Calculated properties

compound	symmetry	case	method	remark	result
Ba3Zn2P4	C2/m, #12	substitutional In on the Zn site, 1-in-8 replacement	vdW-DF2	-	theoretical electronic gap between occupied and empty levels 0.000 eV
LiH2AsOF6	Imma, #74	substitutional Mn on the Li site, 1-in-4 replacement	DD-RSH-CAM	-	theoretical electronic gap between occupied and empty levels 5.510 eV; net spin magnetisation per cell 4 μ_B; highest spin magnetic moment among all atomic sites 4.498 μ_B
ordered W0.25Mo0.75S0.5Te1.5	Imm2, #44	neutral native W interstitial, 24-atom supercell	DFT-r2SCAN	-	theoretical electronic gap between occupied and empty levels 0.000 eV
Sr3IrO6	R-3, #148	substitutional Cl on the O site (site 1 of 2), 1-in-24 replacement	DFT-PBEsol	not the ground state	theoretical electronic gap between occupied and empty levels 0.000 eV
Zn3S2Te	P3m1, #156	substitutional Sb on the Te site, 1-in-4 replacement	DFT-r2SCAN	doubtful: the moment doesn't fit the electron count, so bands are partly filled on this k-mesh	theoretical electronic gap between occupied and empty levels 0.000 eV
InSiTe3	P-31m, #162	substitutional Sn on the In site, 1-in-6 replacement	HSE06+D3(BJ)	-	theoretical electronic gap between occupied and empty levels 0.000 eV
ordered In0.25Ga0.25Al0.5P	R3m, #160	neutral P-site vacancy (next to 1 Al and 3 In), 32-atom supercell	DFT (LDA)	-	theoretical electronic gap between occupied and empty levels 0.000 eV
tetragonal Mg2CoH5	-	neutral antisite Mg on the Co sublattice, 32-atom supercell	DFT-PBEsol	doubtful: the moment doesn't fit the electron count, so bands are partly filled on this k-mesh	theoretical electronic gap between occupied and empty levels 0.000 eV
Li3PS4	Pmn21, #31	substitutional I on the S site (site 2 of 3), 1-in-16 replacement	GW (G₀W₀@r2SCAN)	-	theoretical electronic gap between occupied and empty levels 2.100 eV
B5N3P2	Imm2, #44	-	AM05	-	theoretical electronic gap between occupied and empty levels 0.039 eV
ordered Sc0.125In0.75Al0.125N	C2/m, #12	substitutional Pb on the In site (site 2 of 3), 1-in-12 replacement	DFT-HSE06	-	theoretical electronic gap between occupied and empty levels 0.000 eV
RuAl2	I4/mmm, #139	substitutional Hg on the Al site, doped with 10% mercury	DFT-PBEsol	-	theoretical electronic gap between occupied and empty levels 0.000 eV
ordered HfSe1.25Te0.75	Pm, #6	neutral Hf-site vacancy (next to 3 Se and 3 Te), 24-atom supercell	HSE06+D3(BJ)	-	theoretical electronic gap between occupied and empty levels 0.000 eV
laitakarite (Bi4Se3)	R-3m	Be substituting for Bi (3-fold site), 1 in 16	DFT (LDA)	-	theoretical electronic gap between occupied and empty levels 0.000 eV
wolframite-type MgWO4	P2/c	P substituting for O (next to 1 W), 1 in 16	DFT-PBEsol	-	theoretical electronic gap between occupied and empty levels 0.342 eV
delafossite CuInO2	-	substitutional P on the O site, 1-in-14 replacement	B3PW91	-	theoretical electronic gap between occupied and empty levels 0.000 eV; net spin magnetisation per cell 1 μ_B; highest spin magnetic moment among all atomic sites 0.143 μ_B
gamma-Y2Si2O7	P21/c, #14	substitutional Sb on the Si site, 1-in-8 replacement	SCAN0	-	theoretical electronic gap between occupied and empty levels 3.099 eV; net spin magnetisation per cell 1 μ_B; highest spin magnetic moment among all atomic sites 0.329 μ_B
ordered In0.5Ga0.25Al0.25Sb	Pm, #6	-	DFT (LDA)	-	theoretical electronic gap between occupied and empty levels 0.042 eV
Sr2CoNbO6	Fm-3m	Sn substituting for Co, 1 in 4	GAM	-	theoretical electronic gap between occupied and empty levels 0.000 eV
AuCuIn2Te4	I-4, #82	substitutional Cd on the In site (site 1 of 2), doped with 10% cadmium	r2SCAN+D4+SOC	-	theoretical electronic gap between occupied and empty levels 0.000 eV
In4Al3As4Sb3	R3m	neutral As vacancy (site 1 of 4), 42-atom cell	DFT-r2SCAN	-	theoretical electronic gap between occupied and empty levels 0.000 eV
K2TaNbO6	Cm	Ti substituting for Nb, 1 in 4	DD-PBE0	-	theoretical electronic gap between occupied and empty levels 0.000 eV; highest spin magnetic moment among all atomic sites 0.106 μ_B
ordered Sn0.3125Ge0.3125Si0.375	P1, #1	neutral Ge-site vacancy (site 2 of 5), 32-atom supercell	SCAN+rVV10	-	theoretical electronic gap between occupied and empty levels 0.000 eV
Al2B4N5As	Cm	neutral Al vacancy (site 1 of 2), 24-atom cell	DFT-HSE06	-	theoretical electronic gap between occupied and empty levels 0.000 eV